Si(OEt)4 adsorbed on Ir(111), with a quarter layer of O in fcc hollows (2×2), adsorbed without dissociation, 0.98/nm²; r2SCAN+rVV10 (remark: at best metastable, as a reacted form is lower in r2SCAN+rVV10); net Bader charge on the adsorbate 0.18 e; work function change on adsorption -1.35 eV
1,3-dimethylimidazol-2-ylidene adsorbed on bare W(110), coverage 0.88 per nm², intact; r2SCAN+rVV10; net Bader charge on the adsorbate -1.21 e; work function change on adsorption -1.36 eV
Ru(cyclo[C(CH2CH2)CHCHCHCH])(EtCp) adsorbed on Ru(10-11); rev-vdW-DF2 (remark: some starts fell apart, so it may be short-lived); net Bader charge on the adsorbate -0.57 e; work function change on adsorption (one adsorbate per 1.59 nm²) -1.19 eV; highest harmonic wavenumber of the adsorbate 3146 cm-1
SiF3 on the Si-terminated PtSi(011) surface (axes b < a < c); rev-vdW-DF2; net Bader charge on the adsorbate -0.21 e; work function change on adsorption (one adsorbate per 1.58 nm²) 0.29 eV; highest harmonic wavenumber of the adsorbate 906 cm-1
Mo(111) with adsorbed cyclo-CH(O)CHCHCHCHCH; rev-vdW-DF2; net Bader charge on the adsorbate -1.77 e; work function change on adsorption (one adsorbate per 1.2 nm²) -0.42 eV; highest harmonic wavenumber of the adsorbate 3059 cm-1
COOH on the (111) surface of rhodium precovered with 9.9 CO species per nm², 1.01 nm² surface supercell; rev-vdW-DF2; net Bader charge on the adsorbate -0.21 e; work function change on adsorption -0.11 eV; highest harmonic wavenumber of the adsorbate 3551 cm-1
SiH2Cl2/hydroxylated wz-ZnO(0001) with a bridging OH coverage of 5.6 nm⁻², adsorbed without dissociation, 0.92/nm²; r2SCAN+rVV10 (remark: the slab has an unscreened polarization field; at best metastable, as a reacted form is lower in r2SCAN+rVV10; a bond of the surface opens); net Bader charge on the adsorbate 0.07 e; vacuum level shift on adsorption 1.75 eV
MeOH adsorbed on bare bixbyite Y2O3(111), coverage 0.52 per nm², intact; r2SCAN+rVV10 (remark: at best metastable, as a reacted form is lower in r2SCAN+rVV10); net Bader charge on the adsorbate -0.05 e; vacuum level shift on adsorption -0.12 eV
adsorbed SiH2I2 on a fluorinated monoclinic ZrO2 (-111) surface carrying 18.0 F atoms per nm², adsorbed without dissociation, 0.75/nm²; r2SCAN+rVV10 (remark: the surface is metastable, as it has a lower form); net Bader charge on the adsorbate 0.08 e; vacuum level shift on adsorption -0.29 eV
Sn(tBu)(NMe2)3 adsorbed on bare Cu(111), adsorbed without dissociation, 0.67/nm²; r2SCAN+rVV10 (remark: partly dissociated, with a bond stretched by over 18%; at best metastable, as a reacted form is lower in r2SCAN+rVV10); net Bader charge on the adsorbate -0.45 e; work function change on adsorption -1.12 eV
MeSH adsorbed on hydroxylated monoclinic HfO2(-111), with 2.3 terminal OH and 2.3 bridging OH per nm², adsorbed without dissociation, 0.76/nm²; r2SCAN+rVV10; net Bader charge on the adsorbate 0.04 e; vacuum level shift on adsorption -0.26 eV
SiH4 adsorbed on amorphous SiO2 with 4.1 Si-CH3 per nm², coverage 0.69 per nm², intact; r2SCAN+rVV10 (remark: one small patch, and a learned potential made the glass); net Bader charge on the adsorbate 0.02 e; vacuum level shift on adsorption 0.05 eV
adsorbed Ta(CH3)Cl on Al-terminated Al3Ta(110); rev-vdW-DF2; net Bader charge on the adsorbate -0.30 e; work function change on adsorption (one adsorbate per 1.4 nm²) 0.39 eV; highest harmonic wavenumber of the adsorbate 2988 cm-1
SiMe3F adsorbed on Si0.5Ge0.5(100)-(2×1), with one H on each dimer atom, adsorbed without dissociation, 0.82/nm²; r2SCAN+rVV10 (remark: one random arrangement of the alloy); net Bader charge on the adsorbate -0.03 e; vacuum level shift on adsorption -0.43 eV
C2H5 adsorbed on Al-terminated θ-CuAl2(001) precovered with 10.9 O per nm², 1.46 nm² cell; rev-vdW-DF2 (remark: the surface itself rearranges; an adsorbed state may be short-lived; the layer has a lower arrangement that the search missed; may include a further rebuilding of the surface); net Bader charge on the adsorbate -0.70 e; work function change on adsorption -0.10 eV; highest harmonic wavenumber of the adsorbate 2986 cm-1
MoO2(HBr)(NH2) adsorbed on Mo/N-terminated β-Mo2N(001); rev-vdW-DF2 (remark: some starts fell apart, so it may be short-lived); net Bader charge on the adsorbate -1.14 e; work function change on adsorption (one adsorbate per 1.08 nm²) -0.30 eV; highest harmonic wavenumber of the adsorbate 3444 cm-1
CH3NHC/Ni(111); rev-vdW-DF2; net Bader charge on the adsorbate -0.15 e; work function change on adsorption (one adsorbate per 0.85 nm²) -1.19 eV; highest harmonic wavenumber of the adsorbate 3437 cm-1
cyclo[CCHCHCHCH] adsorbed on Si-terminated CoSi2(111) precovered with 16.1 Si per nm², 1.12 nm² surface supercell; rev-vdW-DF2; net Bader charge on the adsorbate -1.20 e; work function change on adsorption -0.55 eV; highest harmonic wavenumber of the adsorbate 3129 cm-1
SiH2(NEt2)2 adsorbed on Si(111), with one H on each top Si atom, adsorbed without dissociation, 0.65/nm²; r2SCAN+rVV10; net Bader charge on the adsorbate -0.02 e; vacuum level shift on adsorption 0.15 eV
acetic acid adsorbed on bare θ-TaN(0001), ending in Ta, adsorbed without dissociation, 1.12/nm²; r2SCAN+rVV10 (remark: the surface is metastable, as it has a lower form; at best metastable, as a reacted form is lower in r2SCAN+rVV10); net Bader charge on the adsorbate -1.18 e; work function change on adsorption -1.15 eV
BMe3 adsorbed on bare NiAl(110), adsorbed without dissociation, 1.08/nm²; r2SCAN+rVV10; net Bader charge on the adsorbate -0.06 e; work function change on adsorption -0.19 eV
atomic Cl adsorbed on Si-terminated tetragonal MoSi2(112) precovered with 14.5 O per nm², 1.24 nm² cell; rev-vdW-DF2 (remark: the surface itself rearranges; the layer rearranges into a higher form than its reference, and a lower one may exist; the layer has a lower arrangement that the search missed; may include a further rebuilding of the surface); net Bader charge on the adsorbate -0.71 e; work function change on adsorption -0.34 eV; highest harmonic wavenumber of the adsorbate 393 cm-1
HNMe2 adsorbed on hydroxylated anatase TiO2(001), with 4.7 terminal OH per nm², adsorbed without dissociation, 0.78/nm²; r2SCAN+rVV10 (remark: the real surface's reconstruction is left out; at best metastable, as a reacted form is lower in r2SCAN+rVV10); net Bader charge on the adsorbate 0.15 e; vacuum level shift on adsorption -0.63 eV
Si(OEt)4 adsorbed on bare InP(110), adsorbed without dissociation, 0.68/nm²; r2SCAN+rVV10; net Bader charge on the adsorbate -0.04 e; vacuum level shift on adsorption -1.17 eV